Computed values

We ran HSE06 ΔSCF on r²SCAN+rVV10 geometries on a surface Mg atom (bonded to 5 O; 2.2 Å below the adsorbate-free surface's top heavy atom) beside intact adsorbed SiCl4 on clean (100) surface of MgO (coverage 0.71 per nm²) (remark: its lab check passed, but had no case like this; its calibration, in a metal, may not carry over; a bond of the surface opens) and found that its core-level Mg 2p3/2 binding energy (from the vacuum level of the adsorbate-free surface, calibrated to one measured line) is 53.65 eV.